## GdVO3 in Pnma
r2SCAN+DMFT on the frontier bands at 600 K, paramagnetic results
gap of the paramagnet by DMFT on the frontier bands: 1.81 eV
lasting local moment by DMFT on the frontier bands: 2 μB

## Cd$_{4}$TeSe$_{2}$S in I$\bar{4}$2m, (103) slab
r2SCAN+rVV10 results
surface energy: 0.61 J/m2

## MnCo$_{2}$Ga$_{4}$ in R$\bar{3}$m
r²SCAN results
bulk modulus: 143 GPa

## CrB-type ScSi, (111) slab
r²SCAN results
surface energy: 1.29 J/m2

## TaAg2 in P6/mmm
derived from VASP (r2SCAN) and from the RPA on formation and cohesion (on r2SCAN's orbitals) results
disagreement between the RPA's formation energy and the functional's: 0.005 eV per atom

## AlB2-type ThNi$_{2}$
r²SCAN results
energy of formation: -0.37 eV/atom

## GeSiTe$_{3}$ in P$\bar{3}$1m, (0001) slab
r2SCAN+rVV10 results
work function: 5.10 eV

## TlHgSbTe3 in Cmc21
the Wannier-Mott model (on r2SCAN's masses and permittivity) results
remark: by the Wannier-Mott model
calculated binding energy of the exciton that the optical gap counts: 0.00 eV

## Mn$_{3}$FeSi$_{4}$ in R3, (3$\bar{1}$$\bar{2}$1) slab
r²SCAN results
surface energy: 1.89 J/m2

## MgRuO$_{4}$ in P2/c
r²SCAN results
density: 4.89 g/cm³
energy above competing phases: 43 meV/atom
cohesive energy: 4.83 eV/atom

## Cs$_{4}$AsH in Pmmm
HSE06 results
remark: the magnetic order is undecided
largest atomic moment: 0.92 μB
magnetisation: 0.04 T
lead of parallel spins over the best other order: 2 meV per magnetic atom

## AgMg$_{2}$F$_{5}$ in Cmcm
HSE06 results
calculated least direct gap: 4.33 eV
density: 4.11 g/cm³
energy above competing phases: 37 meV/atom

## 6H hexagonal perovskite Ba$_{3}$Cr$_{2}$MoO$_{9}$
r2SCAN+U results
density: 6.37 g/cm³
energy above competing phases: -40 meV/atom

## CaO
diffusion Monte Carlo on cohesion (with LDA's fixed nodes, against r2SCAN) results
correction by diffusion Monte Carlo to the cohesive energy: -0.19 eV per atom

## CuScSeS in P3m1
r²SCAN results
volume: 19.7 Å³/atom

## Mo$_{4}$N$_{3}$ in Imm2
r²SCAN results
net moment: 0.00 μB/atom